Computed values

At the DD-PBE0 on HSE06 geometries level, the F–Nb complex (F_i–Nb_Hf) in baddeleyite-type HfO2 (charge -2, spin 1, about C1 symmetry, nucleus: Nb with 7 O at 2.07 to 2.33 Å, part of the defect and with the most spin) (remark: transition-metal guests' couplings missed their lab check; the orbital term is left out, and may be large) shows an anisotropic hyperfine constant b of ⁹³Nb (A∥ = a + 2b) of 18.8 MHz.